DFT results

Within DFT (r2SCAN), YMg2Ni9 (space group R-3m) is found to have a log moment slope with log volume of 1.40 and a hydrostatic bulk modulus of 148 GPa.
ScNb2O6 (space group P21/c) was studied in DFT (r2SCAN), where its log moment slope with log volume equals 1.13 and its hydrostatic bulk modulus equals 205 GPa.
Within DFT (r2SCAN), V4Al5 (space group C2/m) is found to have a log moment slope with log volume of 2.05 and a hydrostatic bulk modulus of 117 GPa.
CrPt6Sn (space group P4/mmm) was studied in DFT (r2SCAN), where its log moment slope with log volume equals 0.57 and its hydrostatic bulk modulus equals 227 GPa.
Within DFT (r2SCAN), Sc2Ru3Cu (space group R-3m) is found to have a log moment slope with log volume of 7.01 and a hydrostatic bulk modulus of 173 GPa.
Within DFT (r2SCAN), Sc4CoIr2 (space group R-3m) is found to have a log moment slope with log volume of 2.41 and a hydrostatic bulk modulus of 117 GPa.
Within DFT (r2SCAN), Co2Pd (space group Fd-3m) is found to have a log moment slope with log volume of 0.42 and a hydrostatic bulk modulus of 195 GPa.
Within DFT (r2SCAN), La4Al3Sn (space group Pmm2) is found to have a log moment slope with log volume of -0.14 and a hydrostatic bulk modulus of 50.1 GPa.